First-principles data

Calculations on the reaction Si-H* + SiH(NMe2)3 → Si-SiH(NMe2)2* + HNMe2 (ligand exchange on a hydrogen-ended surface) on Si(100)-(2×1) with H-Si-Si-H surface dimers (lateral cell area of 1.18 nm²) with rev-vdW-DF2//r2SCAN+rVV10 (remark: not checked against measurements) yield an adsorption energy before reaction (negative if bound) of -0.53 eV, a net reaction energy including product desorption, from separated reactants to separated products of 0.08 eV, a reaction energy ΔE, separated reactants → adsorbed products (before desorption) of -0.23 eV and a product desorption energy of 0.31 eV.